Simulation summary

1. MnCoNiIn (F-43m, No. 216): SCAN DOS within ~0.2 eV of EF 0.349 states/eV per atom, mean carrier speed at the Fermi energy 6.427 10⁵ m/s, DOS spin polarization near EF 12.08 %, maximum local spin moment 3.692 μ_B
2. Ta4Cr (R-3m, No. 166): HSE03 DOS within ~0.2 eV of EF 0.905 states/eV per atom
3. Fe2Pd3Au (P4/mmm): r2SCAN meta-GGA DOS within ~0.2 eV of EF 0.688 states/eV per atom, DOS spin polarization near EF -65.67 %, maximum local spin moment 3.344 μ_B
4. B19 MoRh, uniaxial strain ∥ [010]: -1.2%: WC DOS within ~0.2 eV of EF 0.770 states/eV per atom, mean carrier speed at the Fermi energy 5.228 10⁵ m/s, strain energy per atom 3.264 meV per atom, σ_uniaxial (tensile > 0) -5.911 GPa
5. La2AsTe (P4/mmm): WC DOS within ~0.2 eV of EF 0.401 states/eV per atom, mean carrier speed at the Fermi energy 6.537 10⁵ m/s
6. Mo6CoCu (Pm-3, No. 200): BLYP DOS within ~0.2 eV of EF 1.164 states/eV per atom, DOS spin polarization near EF -15.57 %
7. AlZrIn6 (P4/mmm, No. 123), constrained to the MgZrIn6 lattice: DFT-LDA DOS within ~0.2 eV of EF 0.351 states/eV per atom
8. Zn2C (P63/mmc, No. 194), constrained to the Al2C lattice: r2SCAN+SOC DOS within ~0.2 eV of EF 0.425 states/eV per atom
9. CeIr (P63/mmc): LDA+U+SOC DOS within ~0.2 eV of EF 2.372 states/eV per atom
10. ScCu2 (P6/mmm): HSE06 hybrid DFT DOS within ~0.2 eV of EF 0.545 states/eV per atom, mean carrier speed at the Fermi energy 5.719 10⁵ m/s
11. ZrZnAg2 (I-4m2, No. 119): HSE06 hybrid DFT DOS within ~0.2 eV of EF 0.309 states/eV per atom, mean carrier speed at the Fermi energy 5.725 10⁵ m/s
12. CoPt3 (C2/m, No. 12), +3.6% (001) biaxial strain: r2SCAN meta-GGA DOS within ~0.2 eV of EF 0.888 states/eV per atom, mean carrier speed at the Fermi energy 3.809 10⁵ m/s, DOS spin polarization near EF -41.48 %, maximum local spin moment 2.281 μ_B, strain energy per atom 34.35 meV per atom, avg. in-plane stress (+ = tension) 9.958 GPa [expt.: unstrained CoPt3 (L1_2 ordered, Pm-3m): ordered moment 1.64 μB (for Co, bulk, chemically ordered, polarized neutron scattering)]
13. Pt3ZnGa2 (P4/mmm, No. 123): r2SCAN meta-GGA DOS within ~0.2 eV of EF 0.283 states/eV per atom
14. WV2C2 (R-3m), on the lattice of TiV2C2: HSE06 hybrid DFT DOS within ~0.2 eV of EF 0.557 states/eV per atom
15. Ge3SSe5 (P3m1), on the lattice of Sn3SSe5: DFT-LDA DOS within ~0.2 eV of EF 0.459 states/eV per atom
16. PtNi2Si4 (R-3m, No. 166): LDA (VWN) DOS within ~0.2 eV of EF 0.271 states/eV per atom
17. MoPt2 (I4/mmm, No. 139), constrained to the TaPt2 lattice: TPSS DOS within ~0.2 eV of EF 0.852 states/eV per atom, mean carrier speed at the Fermi energy 2.088 10⁵ m/s
18. Mo3Ru (Pm-3n, No. 223): WC DOS within ~0.2 eV of EF 1.169 states/eV per atom
19. Sr2Zn2In2Cd3Ga (C2): HSE06 hybrid DFT DOS within ~0.2 eV of EF 0.378 states/eV per atom
20. Pt2Pd3 (I4/mmm, No. 139), +1.5% (110) biaxial strain: r2SCAN-L DOS within ~0.2 eV of EF 2.015 states/eV per atom, strain energy per atom 2.833 meV per atom, avg. in-plane stress (+ = tension) 1.880 GPa
21. RuIr5 (Cmmm, No. 65), +3% (001) biaxial strain: r2SCAN+SOC DOS within ~0.2 eV of EF 0.916 states/eV per atom
22. TiCu2 (Cmcm, No. 63): HSE06 hybrid DFT DOS within ~0.2 eV of EF 0.177 states/eV per atom
23. ZrAg5 (P4/mmm, No. 123): SCAN DOS within ~0.2 eV of EF 0.482 states/eV per atom
24. CaMgPd2Si2 (P-3m1, No. 164): GAM DOS within ~0.2 eV of EF 0.416 states/eV per atom